Simulation summary

Compound & Case & Functional & Average effective coordination number of Si & Average bond length of Si [Å] & Average effective coordination number of Hf & Average bond length of Hf [Å] & Average effective coordination number of O & Average bond length of O [Å] \\
\hline
non-polar orthorhombic (Pbcn) HfO2 with Si on 6.25% of the cation sites & clamped to the polar phase's (111) plane at +3% biaxial strain, in its own lowest orientation, one quasi-random Hf30Si2O64 cell & r2SCAN+rVV10 & 5.8 & 1.830 & 5.8 & 2.086 & 2.8 & 2.057 \\